formula  symmetry  case  theory  remark  result
tetragonal TaNbIn  No. 107  -  GGA-PBEsol  -  density of states N(E) averaged over approximately EF ± 0.4 eV 0.817 states/eV per atom
tetragonal NbNi2Al  No. 123  -  r²SCAN  -  density of states N(E) averaged over approximately EF ± 0.4 eV 0.658 states/eV per atom
orthorhombic CuNiIrS4  No. 74  -  HSEsol  doubtful: the average over energy may be far from the value at the Fermi level itself, and can even change the other way  density of states N(E) averaged over approximately EF ± 0.4 eV 0.213 states/eV per atom
monoclinic BaSrPt2Al3  No. 8  -  HSE06  -  density of states N(E) averaged over approximately EF ± 0.4 eV 0.375 states/eV per atom; shear modulus (VRH average) 34.47 GPa; Young's modulus (Voigt–Reuss–Hill average) 88.55 GPa; highest phonon frequency at q = 0 for the cell used in the calculation 328.7 cm⁻¹; energy relative to the composition-weighted average of Sr2Pt2Al3 and Ba2Pt2Al3 in their C2/m forms 10.99 meV/atom; isotropic Poisson ratio (VRH) 0.284
tetragonal PdTi2Ge2  No. 127  Pb-for-Ge substitution, dopant: Pb, 25%  r²SCAN  -  density of states N(E) averaged over approximately EF ± 0.4 eV 0.756 states/eV per atom
full-Heusler Co2FeAl  -  W-for-Al substitution, 1 in every 8 substituted  GGA-PBEsol  -  density of states N(E) averaged over approximately EF ± 0.4 eV 0.687 states/eV per atom; spin polarisation of the electronic states near the Fermi level -37.90 %; total spin moment ms of the cell 40.83 μB; maximum site-projected spin moment 2.738 μB
Heusler MnCo2Si  No. 225  Cr-for-Co substitution, 1 in every 16 substituted  r²SCAN  doubtful  density of states N(E) averaged over approximately EF ± 0.4 eV 0.260 states/eV per atom; spin polarisation of the electronic states near the Fermi level 88.55 %; total spin moment ms of the cell 37 μB; maximum site-projected spin moment 3.214 μB
tetragonal CrFe2GaC  No. 123  neutral antisite Ga on the Fe sublattice, 30-atom supercell  BEEF-vdW  -  density of states N(E) averaged over approximately EF ± 0.4 eV 0.844 states/eV per atom; spin polarisation of the electronic states near the Fermi level -31.57 %; total spin moment ms of the cell 25.27 μB; maximum site-projected spin moment 1.805 μB
hexagonal Cu5In  No. 189  Cd-for-In substitution, 1 in every 6 substituted  r2SCAN+SOC  -  density of states N(E) averaged over approximately EF ± 0.4 eV 0.256 states/eV per atom
Ti2PSb  P63/mmc  -  LDA  -  density of states N(E) averaged over approximately EF ± 0.4 eV 0.484 states/eV per atom
monoclinic MoVS2Se2  No. 6  -  HSE06+D3(BJ)  -  density of states N(E) averaged over approximately EF ± 0.4 eV 0.024 states/eV per atom; spin polarisation of the electronic states near the Fermi level 1.20 %; maximum site-projected spin moment 1.173 μB
orthorhombic SrMgPd  No. 62  -  mBEEF  -  density of states N(E) averaged over approximately EF ± 0.4 eV 0.423 states/eV per atom
tetragonal Sc3Pd12Al  No. 123  neutral antisite Al on the Pd sublattice (site 1 of 5), 32-atom supercell  SOGGA  -  density of states N(E) averaged over approximately EF ± 0.4 eV 0.511 states/eV per atom
tetragonal ScCrO4  No. 141  vanadium-for-Cr substitution, 1 in every 6 substituted  GGA-PBEsol  -  density of states N(E) averaged over approximately EF ± 0.4 eV 0.345 states/eV per atom; spin polarisation of the electronic states near the Fermi level 89.15 %; total spin moment ms of the cell 4.962 μB; maximum site-projected spin moment 0.770 μB
Ag3Zn4Al4  P-1  neutral Zn-on-Al antisite (next to 4 Ag, 3 Al and 5 Zn), 33-atom cell  r²SCAN  -  density of states N(E) averaged over approximately EF ± 0.4 eV 0.292 states/eV per atom
hexagonal Hf5Ge3  No. 193  Sb-for-Ge substitution, 1 in every 12 substituted  r2SCAN+SOC  -  density of states N(E) averaged over approximately EF ± 0.4 eV 0.501 states/eV per atom